compound, symmetry, case, functional, remark, result
otherwise H-covered diamond(110), -, "reaction H(g) + CH3* → CH2* + H2(g) (abstraction by a radical) at a surface C atom, a neighbouring C bears H, 1.07 nm² cell", r2SCAN+rVV10, not checked against measurements, "binding energy before reaction (negative if bound) -0.18 eV; reaction energy ΔE, separated reactants → separated products -0.61 eV; reaction energy excluding product desorption (separated reactants to adsorbed products) -0.67 eV; desorption energy of the gas-phase product 0.05 eV"
cubic Cu, Fm-3m, "freestanding (100) thin film (t = 1.07 nm), 6 atomic layers, with 7.8 Cl atoms/nm² adsorbed in an ordered layer on the top face", RPBE on rescaled r2SCAN geometries, -, density of states at the Fermi energy per conductor atom 0.284 states/(eV atom)